VASP (PBEsol with hybrid band edges) predicts that magnesium-doped GaAs with a dopant concentration of 10^17.6 cm⁻³, annealed at 550 °C after growth at 580 °C, an anion share of 0.5 and a hydrogen partial pressure of 10^−1 bar has a log10 p (cm^-3) of 17.55, an acceptor ionization energy of 0.0203 eV, a log10 of the compensating charge density in cm⁻³ of 13.65 and a supersaturation (μ − μ$_{sat}$) of -0.0712 eV. VASP (PBEsol with hybrid band edges) predicts that GaAs, doped with 10^20.35 cm⁻³ Be, grown at 900 °C with anion share 0.7 has a log10 p (cm^-3) of 20.22 and a supersaturation (μ − μ$_{sat}$) of -0.0298 eV. VASP (PBEsol with hybrid band edges) predicts that K-doped SnS (10^16.3 cm⁻³) grown at 300 °C with an anion share of 1 has a log10 p (cm^-3) of 18.29, an acceptor ionization energy of 0.00140 eV, a log10 of the solid solubility limit in atoms/cm³ of 18.72 and a supersaturation (μ − μ$_{sat}$) of -0.325 eV. HSE (33% exact exchange) defect energies with mass action gives Li-doped ZnSe (10^17.05 cm⁻³) grown at 720 °C with an anion share of 1 a log10 p (cm^-3) of 16.93, a log10 of the compensating charge density in cm⁻³ of 15.65 and a supersaturation (μ − μ$_{sat}$) of -0.540 eV. Our DFT code (r2SCAN) gives Mg-doped GaP (10^18 cm⁻³) grown at 850 °C with an anion share of 0.7 a log10 p (cm^-3) of 17.91, an acceptor ionization energy of 0.0392 eV and a supersaturation (μ − μ$_{sat}$) of -0.397 eV. VASP (PBEsol with hybrid band edges) predicts that Ge-doped GaAs (10^18.5 cm⁻³) grown at 900 °C with an anion share of 0 has a log10 p (cm^-3) of 18.28, a log10 of the compensating charge density in cm⁻³ of 16.76, a log10 of the solid solubility limit in atoms/cm³ of 20.25 and a supersaturation (μ − μ$_{sat}$) of -0.543 eV. VASP (PBEsol with hybrid band edges) predicts that (Na, Sb)-codoped SnS (10^20.4 and 10^20.5 cm⁻³, respectively) grown at 700 °C with anion share 1 under a hydrogen partial pressure of 10^−2.5 bar and post-annealed at 275 °C (remark: hydrogen from H2 or its compound with the anion, whichever gives it the lower chemical potential) has a log10 p (cm^-3) of 19.81, an acceptor ionization energy of 0.00140 eV, a log10 of the solid solubility limit in atoms/cm³ of 20.78 and a supersaturation (μ − μ$_{sat}$) of -0.0961 eV. Our DFT code (r2SCAN) gives tantalum-doped WS$_{2}$ with a dopant concentration of 10^20.5 cm⁻³, annealed at 775 °C after growth at 850 °C, an anion share of 0.6 and a hydrogen partial pressure of 10^−3 bar (remark: hydrogen from H2 or its compound with the anion, whichever gives it the lower chemical potential) a log10 p (cm^-3) of 20.50, a log10 of the solid solubility limit in atoms/cm³ of 20.65 and a supersaturation (μ − μ$_{sat}$) of -0.0970 eV. VASP (PBEsol with hybrid band edges) gives Na-doped SnSe (10^17.5 cm⁻³) grown at 450 °C with an anion share of 1 a log10 p (cm^-3) of 18.81, an acceptor ionization energy of 0.00163 eV, a log10 of the compensating charge density in cm⁻³ of 13.37, a log10 of the solid solubility limit in atoms/cm³ of 19.93 and a supersaturation (μ − μ$_{sat}$) of -0.518 eV. VASP (PBEsol with hybrid band edges) gives CuGaSe2, doped with 10^19 cm⁻³ Li, grown at 350 °C with anion share 1 and copper share 1 a log10 p (cm^-3) of 16.41, a log10 of the compensating charge density in cm⁻³ of 18.75 and a supersaturation (μ − μ$_{sat}$) of -0.329 eV. VASP (PBEsol with hybrid band edges) predicts that CuI, doped with 10^18.5 cm⁻³ Li, grown at 350 °C with anion share 0.75 has a log10 p (cm^-3) of 19.14, a log10 of the solid solubility limit in atoms/cm³ of 21.44 and a supersaturation (μ − μ$_{sat}$) of -0.363 eV. Our DFT code (r2SCAN) predicts that 625 °C-grown SnS + 50% SnSe alloy (anion share 1, Na dopant at 10^17 atoms/cm³) has a log10 p (cm^-3) of 20.28, a log10 of the compensating charge density in cm⁻³ of 14.62, a log10 of the solid solubility limit in atoms/cm³ of 20.61 and a supersaturation (μ − μ$_{sat}$) of -0.762 eV. VASP (PBEsol with hybrid band edges) predicts that Si:B ([B] = 10^18 cm⁻³) grown at 720 °C has a log10 p (cm^-3) of 17.95, a log10 of the solid solubility limit in atoms/cm³ of 18.83 and a supersaturation (μ − μ$_{sat}$) of -0.276 eV. VASP (PBEsol with hybrid band edges) gives CuInSe$_{2}$:Cd ([Cd] = 10^18 cm⁻³, growth temperature 950 °C, anion share 0.8, Cu share 1) a log10 p (cm^-3) of 18.14, a log10 of the compensating charge density in cm⁻³ of 19.86 and a supersaturation (μ − μ$_{sat}$) of -0.831 eV. VASP (PBEsol with hybrid band edges) gives Zn-doped GaAs (10^17 cm⁻³) grown at 875 °C with an anion share of 0.5 a log10 p (cm^-3) of 16.98, a log10 of the compensating charge density in cm⁻³ of 14.54, a log10 of the solid solubility limit in atoms/cm³ of 20.06 and a supersaturation (μ − μ$_{sat}$) of -1.36 eV. VASP (PBEsol) gives diamond (C), doped with 10^19.6 cm⁻³ B, grown at 1700 °C with 10^0 bar of hydrogen (remark: hydrogen from H2 or its compound with the anion, whichever gives it the lower chemical potential) a log10 p (cm^-3) of 18.59, an acceptor ionization energy of 0.253 eV, a log10 of the solid solubility limit in atoms/cm³ of 20.32 and a supersaturation (μ − μ$_{sat}$) of -0.651 eV. Our DFT code (r2SCAN) gives As-doped WSe$_{2}$ (10^18.9 cm⁻³) grown at 1025 °C with an anion share of 0.25 a log10 p (cm^-3) of 18.46, an acceptor ionization energy of 0.0903 eV and a supersaturation (μ − μ$_{sat}$) of -0.444 eV. HSE06 defect energies with mass action gives a solid solution of 30 mol% WS$_{2}$ in MoS$_{2}$, Nb-doped at a level of 10^20.7 cm⁻³, grown under hydrogen (10^−4 bar, 1100 °C, anion share 0.75) and thermally annealed at 675 °C (remark: hydrogen from H2 or its compound with the anion, whichever gives it the lower chemical potential) a log10 p (cm^-3) of 20.70 and a supersaturation (μ − μ$_{sat}$) of 0.0624 eV. HSE06 defect energies in mass action gives Ga-doped 3C-SiC (10^19 cm⁻³) grown at 2200 °C with an anion share of 1 a log10 p (cm^-3) of 18.20 and a supersaturation (μ − μ$_{sat}$) of -0.328 eV. Our DFT code (r2SCAN) predicts that Li-doped SnO (10^17 cm⁻³) grown at 400 °C with an anion share of 1 has a log10 p (cm^-3) of 19.35, an acceptor ionization energy of 0.0606 eV and a supersaturation (μ − μ$_{sat}$) of -0.414 eV. VASP (PBEsol) gives Ag-doped GaSe (10^17.55 cm⁻³) grown at 800 °C with an anion share of 1 a log10 p (cm^-3) of 5.365, a log10 of the compensating charge density in cm⁻³ of 17.53 and a supersaturation (μ − μ$_{sat}$) of -0.0877 eV. VASP (PBEsol with hybrid band edges) gives carbon-doped GaAs grown at 600 °C and anion share 0 with a dopant concentration of 10^17.3 cm⁻³ a log10 p (cm^-3) of 17.27, an acceptor ionization energy of 0.0205 eV, a log10 of the compensating charge density in cm⁻³ of 12.57 and a supersaturation (μ − μ$_{sat}$) of 0.946 eV. Our DFT code (r2SCAN) gives As-doped ZnTe (10^19.3 cm⁻³) grown at 500 °C with an anion share of 0 a log10 p (cm^-3) of 19.30 and a supersaturation (μ − μ$_{sat}$) of -0.104 eV. Our DFT code (r2SCAN) predicts that ZnTe with 45% CdTe, doped with 10^20.3 cm⁻³ Li and 10^19.5 cm⁻³ S, grown at 1000 °C with anion share 0.85 has a log10 p (cm^-3) of 20.14, a log10 of the compensating charge density in cm⁻³ of 19.1, a log10 of the solid solubility limit in atoms/cm³ of 20.97 and a supersaturation (μ − μ$_{sat}$) of -0.132 eV.